Computed values

- wurtzite ZnO (P63mc), Cu on Zn's site next to Mg on Zn's site, charge +1, spin 1, about C1 symmetry, nucleus: Zn with 4 O at 1.95 to 2.04 Å, 3.31 Å from the atom with the most spin: HSE06 ⁶⁷Zn electric quadrupole coupling e²qQ/h 12.3 MHz, EFG asymmetry parameter η 0.32, local spin population from Voronoi analysis 0.003 electrons, PAW-sphere s spin population of the atom -0.002 electrons, site-projected net spin of p character (PAW sphere) -0.001 electrons, d-orbital spin population in the atom's PAW sphere 0.006 electrons